DFT results

## BeAlCrO4 (Pnma, #62)
r2SCAN+U results
maximum on-site magnetic moment: 2.47 μ_B
saturation magnetization: 0.00 T
energy gain of the FM state over the most stable alternative spin configuration: -2 meV per magnetic atom

## Nb2O3F3 (I213, #199)
r²SCAN results
maximum on-site magnetic moment: 0.25 μ_B
saturation magnetization: 0.09 T
abs((N_↑ − N_↓)/(N_↑ + N_↓)) at EF: 92 %
energy gain of the FM state over the most stable alternative spin configuration: 19 meV per magnetic atom

## Ir2B (P42/mnm, #136)
HSE06 results
maximum on-site magnetic moment: 0.30 μ_B
saturation magnetization: 0.22 T

## Mg7Mn3V3O13 (R3, #146)
r²SCAN results
maximum on-site magnetic moment: 4.13 μ_B
saturation magnetization: 0.00 T
energy gain of the FM state over the most stable alternative spin configuration: -190 meV per magnetic atom

## Lu6TcO12 (R-3, #148)
r²SCAN results
remark: the magnetic order is undecided
maximum on-site magnetic moment: 0.58 μ_B
saturation magnetization: 0.05 T
energy gain of the FM state over the most stable alternative spin configuration: -1 meV per magnetic atom

## NaFePtO4 (Pmc21)
r2SCAN+U results
maximum on-site magnetic moment: 3.97 μ_B
saturation magnetization: 0.00 T
energy gain of the FM state over the most stable alternative spin configuration: -4 meV per magnetic atom

## MgRu2O8 (P1, #1)
r2SCAN+rVV10 results
remark: the magnetic order is undecided
maximum on-site magnetic moment: 0.69 μ_B
saturation magnetization: 0.13 T
energy gain of the FM state over the most stable alternative spin configuration: 4 meV per magnetic atom

## MgFe2As2 (P2/c, #13)
r²SCAN results
maximum on-site magnetic moment: 3.05 μ_B
saturation magnetization: 0.00 T
abs((N_↑ − N_↓)/(N_↑ + N_↓)) at EF: 0.00 %
energy gain of the FM state over the most stable alternative spin configuration: -82 meV per magnetic atom